r2SCAN+rVV10 predicts that one Cl2 molecule in amorphous organosilicate dielectric (SiCOH) averaging 0.67 methyl groups per silicon atom (simulated as Si₂₇C₁₈O₄₅H₅₄) (saddle-point configuration at one amorphous cell's bottleneck, nearest atom 1.96 Å from the bottleneck center in the gas-free matrix, minimum penetrant–matrix distance Cl–H 2.62 Å) (remark: the glass is a bond-switching model; for the intact gas, which may also react with the glass; a lower path may be missing) has a Bader charge of the molecule of -0.01 e, a bond length in the molecule of 1.979 Å, a largest displacement of an atom of the glass of 1.64 Å and a strain energy of the glass of 0.36 eV.
r2SCAN+rVV10 gives one CH4 molecule in a-SiO₂ (normal density, bond-switching model) (static geometry at the minimum-energy site of one simulation cell, centre 3.25 Å from the closest atom of the guest-free glass, closest contact H···O = 2.41 Å) (remark: the glass is a bond-switching model) a Bader charge of the molecule of 0.00 e, a longest bond length in the molecule of 1.092 Å, a largest displacement of an atom of the glass of 0.07 Å and a strain energy of the glass of 0.01 eV.
r2SCAN+rVV10 gives one H2 molecule in organosilicate glass (SiCOH) with 25% of its bridges as Si-CH₂-Si (Si₃₂C₁₆O₄₈H₃₂ model) (at rest in the lowest-energy site of one cell, centered 2.55 Å from the nearest atom of the pristine glass, shortest H–H contact 2.56 Å) (remark: the glass is a bond-switching model) a Bader charge of the molecule of 0.00 e, a bond length in the molecule of 0.746 Å, a largest displacement of an atom of the glass of 0.06 Å and a strain energy of the glass of 0.00 eV.
r2SCAN+rVV10 gives one CO2 molecule in hydrogenated amorphous carbon (a-C:H) with 36% H (modelled as C96H54) (at one cell's lowest site, centred 2.44 Å from the nearest atom of the undisturbed glass, closest contact O to H 2.48 Å, at rest) (remark: the glass is a bond-switching model; for the intact gas, which may also react with the glass) a Bader charge of the molecule of -0.03 e, a longest bond length in the molecule of 1.169 Å, a largest displacement of an atom of the glass of 0.09 Å and a strain energy of the glass of 0.01 eV.